| formula | case | functional | remark | result |
|---|---|---|---|---|
| ScI₃/purge/AlH₃(N(CH₃)₃)/purge sequence for thermal Al₃Sc ALD on Al/Sc-terminated Al₃Sc(111) | doses: 10 Pa for 2 s then 100 Pa for 10 s, with 5 s purges | a mean-field microkinetic model on optB88-vdW//rev-vdW-DF2 (worse than guessing on published processes) | this model missed its lab check; some by-products' volatility is assumed; saturation is unsure, as dense layers rebuild the surface; the cycles deposit an excess of the co-reactant's metal, off the film's composition, with solid AlN favoured; the amount may depend on the film's assumed reach; the co-reactant alone keeps depositing its own metal | net Al growth per cycle at 400 °C 180 atoms/nm²; net Sc growth per cycle at 400 °C 4.1 atoms/nm² |
| thermally activated (plasma-free) ALD of Al₃Ta on Al₃Ta(110) with Al termination, exposures in the order Ta(CH₃O)₅, AlI₃, H₂ | doses: 10 Pa for 2 s then 100 Pa for 10 s then 100 Pa for 10 s, with 5 s purges | a mean-field microkinetic model on optB88-vdW//rev-vdW-DF2 (worse than guessing on published processes) | this model missed its lab check; the model has no sink for the precursor's carbon, so any that stays limits growth; saturation is unsure, as dense layers rebuild the surface; no growth of Al3Ta, with solid Al2O3 favoured; that may be false, as this functional puts deposition too far uphill | net Al growth per cycle at 400 °C 0.00 atoms/nm²; net Ta growth per cycle at 400 °C 0.00 atoms/nm² |
| thermal ALD cycle RuO₄ → Al(N(CH₃)₂)3 → H₂ for RuAl on the Al-terminated (100) face of RuAl | doses: 10 Pa for 2 s then 100 Pa for 10 s then 100 Pa for 10 s, with 5 s purges | a mean-field microkinetic model on rev-vdW-DF2 (worse than guessing on published processes) | this model missed its lab check; saturation is unsure, as dense layers rebuild the surface; no growth of RuAl, with solid Al2O3 favoured; that may be false, as this functional puts deposition too far uphill; the co-reactant alone keeps depositing its own metal | net Al growth per cycle at 300 °C 0.00 atoms/nm²; net Ru growth per cycle at 300 °C 0.00 atoms/nm² |
| thermal ALD of TiAl on Al-terminated γ-TiAl(110) from TiCpCl3, then Al(CH3)3, then H2 | doses: 10 Pa for 2 s then 100 Pa for 10 s then 100 Pa for 10 s, with 5 s purges | a mean-field microkinetic model on RPBE//rev-vdW-DF2 (worse than guessing on published processes) | this model missed its lab check; the model has no sink for the precursor's carbon, so any that stays limits growth; saturation is unsure, as dense layers rebuild the surface; no growth of TiAl, with solid TiC favoured; that may be false, as this functional puts deposition too far uphill | net Al growth per cycle at 100 °C 0.00 atoms/nm²; net Ti growth per cycle at 100 °C 0.00 atoms/nm² |